First-principles data

cubic FLi3O4S (P-43m) / BLYP / average electron effective mass 0.62 mₑ
tetragonal InO4P (I4_1/amd) / LDA / Hill shear modulus 66.91 GPa / aggregate Young's modulus Y (VRH) 177.8 GPa / stiffness matrix element C11 277.9 GPa / stiffness matrix element C12 52.59 GPa / stiffness matrix element C13 141.4 GPa
orthorhombic intermetallic Mg3Al (Fmmm) / LDA / volume 21 Å³/atom
triclinic Cs2SSb2SeTe2 (P1) / HSE / calculated VBM–CBM gap 2.0 eV
tetragonal intermetallic LaYAuZn (P4mm) / MACE-MPA-0 (machine-learned potential) / volume 25 Å³/atom
cubic intermetallic MgHfCuZn (F-43m) / GGA-PBEsol / softest optical mode frequency at q = 0 (negative if unstable) 128.6 cm^-1 / EPC constant λ 0.308 / electron MFP at 300 K 8.935 nm
Sr3SbBr3 (Pm-3m) / GGA-PBEsol / directionally averaged hole effective mass (harmonic mean) 0.299 mₑ / Hill shear modulus 17.45 GPa / aggregate Young's modulus Y (VRH) 43.51 GPa / stiffness matrix element C11 71.55 GPa / stiffness matrix element C12 7.13 GPa
tetragonal intermetallic Cu4AgAl5 (P4/mmm) / r²SCAN+rVV10 / D(E) averaged from about 0.2 eV below to about 0.2 eV above EF 0.300 states/eV per atom
orthorhombic intermetallic Zr4IrCu (Cmmm) / r²SCAN / volume 19 Å³/atom
cubic intermetallic MgHfIrIn (F-43m) / HSE (remark: without LO-TO splitting) / ω_max(Γ) 293 cm^-1
tetragonal intermetallic Ca2PtPd (P4/mmm) / PET-OMat-S (machine-learned potential) / stiffness matrix element C44 25.89 GPa / Hill-averaged Poisson ratio 0.334 / longitudinal acoustic velocity (polycrystalline average) 3.580 km s⁻¹ / polycrystalline transverse sound velocity 1.789 km s⁻¹ / Debye temperature from elastic wave velocities 214.5 K
rhombohedral Ca2CdO6Te (R3) / r²SCAN+D3(BJ)-ATM (remark: without LO-TO splitting) / ω_max(Γ) 715 cm^-1
CaAg2P (Cm) / PET-OMat-S (machine-learned potential) (remark: without LO-TO splitting) / ω_max(Γ) 320 cm^-1
triclinic tantalum hafnium niobium carbide (Ta2HfNbC2) (P-1) / HSE (remark: doubtful: this method may have relaxed the cell to another structure than the given one) / D(E) averaged from about 0.4 eV below to about 0.4 eV above EF 0.402 states/eV per atom
monoclinic As5B4Ga (Cm) / r²SCAN / average electron effective mass 0.29 mₑ
Sr2ThLi2Te5 (C2/m) / HSE / calculated VBM–CBM gap 1.4 eV